Calculations on orthorhombic RhSbSe (space group Pbca) (wavelength: 980, thickness: 1000, diameter: 20, bias: 1, gap: HSE06, bands: hse06) with a photodiode's simulation (drift-diffusion, with HSE06's gap and carriers and r2SCAN's spectrum) yield a QE at 980 nm of 0.00 % and a bandwidth × quantum efficiency of 0.00 GHz. Calculations on tetragonal ScTi₂Os₃(110) surface (space group P4/mmm) with GGA-PBEsol yield an E_surf of 2.89 J/m2. Calculations on hexagonal Cu₃Ta₇O₁₉ (space group P6₃/m) with r2SCANh yield a calculated band gap of 2.18 eV. With r2SCAN+rVV10, we obtain for orthorhombic SiS2 (space group Ibam) a lattice thermal conductivity along the most conductive direction at room temperature (BTE, r2SCAN) of 34.77 W m⁻¹ K⁻¹.